DFT results

Formula; Symmetry; System; Method; Remark; Result
monoclinic HgZn4S4Se; Cm; neutral Zn vacancy (site 4 of 4), 30 atoms/cell; OFR2; doubtful: the moment doesn't fit the electron count, so bands are partly filled on this k-mesh; "M_tot per cell 1.56 μ_B; maximum local spin moment 0.182 μ_B"
CuC2N3; Cmcm; Ru substituting for Cu, 1 in 6; rev-vdW-DF2; -; "M_tot per cell 3 μ_B; maximum local spin moment 2.171 μ_B"
cubic KSrRhH6; F-43m; neutral native H interstitial, 36 atoms/cell; r²SCAN; -; "M_tot per cell 1 μ_B; maximum local spin moment 0.223 μ_B"
orthorhombic SrCaSn2O6; Pmn2_1; vanadium on the Sn site, substitution level 1/8; r²SCAN+D3(BJ); -; "M_tot per cell 1 μ_B; maximum local spin moment 0.849 μ_B"
tetragonal AgZn2MnS4; I-42m; Se on the S site, substitution level 1/16; HSE; -; "M_tot per cell 16 μ_B; maximum local spin moment 4.088 μ_B"
rhombohedral Sr2CuO2At; R-3m; Co on the Cu site, substitution level 1/4; v2-sregTM; -; "M_tot per cell 2.001 μ_B; maximum local spin moment 1.846 μ_B"
SbBO3; -; Zn on the Sb site in a sheet, substitution level 1/6; r²SCAN; -; "M_tot per cell 1 μ_B; maximum local spin moment 0.160 μ_B"
Na2SrSnI6; R3; Se substituting for I (site 1 of 2), 1 in 18; r²SCAN; -; "M_tot per cell 1 μ_B; maximum local spin moment 0.198 μ_B"
tetragonal MnFe2Al; I4/mmm; Ni on the Al site, substitution level 1/8; GGA-PBEsol; doubtful: the moment doesn't fit the electron count, so bands are partly filled on this k-mesh; "M_tot per cell 2.171 μ_B; maximum local spin moment 2.155 μ_B"
tetragonal Ir2CoNi; I4/mmm; Zn on the Co site, x_Zn = 11.1%; r²SCAN; doubtful; M_tot per cell 31.22 μ_B
tetragonal iron diindium tetraselenide; I-4; Cu on the Fe site, substitution level 1/5; BEEF-vdW; -; "M_tot per cell 17 μ_B; maximum local spin moment 3.338 μ_B"
Rb2CrF5; P4/mmm; Se substituting for F (2-fold site), 1 in 20; BEEF-vdW; doubtful: the moment doesn't fit the electron count, so bands are partly filled on this k-mesh; "M_tot per cell 0.714 μ_B; maximum local spin moment 2.788 μ_B"
monoclinic MgInAlO4; Cm; Cd on the Al site (4-fold site), substitution level 1/4; MVS; -; "M_tot per cell 0.939 μ_B; maximum local spin moment 0.140 μ_B"
orthorhombic ditantalum pentoxide; Pmmn; In on the Ta site, x_In = 25%; DFT-LDA; doubtful: the moment doesn't fit the electron count, so bands are partly filled on this k-mesh; "M_tot per cell 1.116 μ_B; maximum local spin moment 0.589 μ_B"
tetragonal platinous sulfide; P4_2/mmc; Re on the Pt site, substitution level 1/16; vdW-DF-cx; doubtful: the cell's symmetry or starting geometry may have kept it from a lower structure; "M_tot per cell 3.016 μ_B; maximum local spin moment 2.047 μ_B"
ScAlO3 perovskite; Pnma; Se substituting for Al, 1 in 8; r²SCAN; -; "M_tot per cell 1 μ_B; maximum local spin moment 0.298 μ_B"
Ba4CeMn3O12; R-3m; P substituting for O (6-fold site), 1 in 36; r²SCAN; not the ground state; "M_tot per cell 28 μ_B; maximum local spin moment 2.510 μ_B"
rhombohedral Mn2Cr3AlSe8; R-3m; S on the Se site (next to 3 Cr and 1 Mn), substitution level 1/16; vdW-DF-cx; -; "M_tot per cell 38 μ_B; maximum local spin moment 4.508 μ_B"
In8Te3Se4S; P3m1; neutral In vacancy (site 3 of 8), 48-atom cell; r²SCAN+D3(BJ); doubtful: the moment doesn't fit the electron count, so bands are partly filled on this k-mesh; "M_tot per cell 0.556 μ_B; maximum local spin moment 0.058 μ_B"
monoclinic InAl3AsSb3; Pm; neutral Sb vacancy (next to 2 Al and 2 In), 32 atoms/cell; r²SCAN; doubtful; "M_tot per cell 0.167 μ_B; maximum local spin moment 0.020 μ_B"
tetragonal Hf3RhCo2; P4/mmm; Fe on the Co site, substitution level 1/8; GGA-PBEsol; doubtful; "M_tot per cell 4.245 μ_B; maximum local spin moment 0.882 μ_B"
cubic Rb2PbZnF6; Fm-3m; O on the F site, substitution level 1/24; PBEsol+D3(BJ); -; "M_tot per cell 0.976 μ_B; maximum local spin moment 0.316 μ_B"
M'-YTaO4; P2/c; Na substituting for Ta, 25% Na; r²SCAN; -; "M_tot per cell 4 μ_B; maximum local spin moment 0.790 μ_B"
hexagonal calcium difluoride; P-62m; neutral interstitial H atom, 27 atoms/cell; r²SCAN+D3(BJ); -; "M_tot per cell 1 μ_B; maximum local spin moment 0.441 μ_B"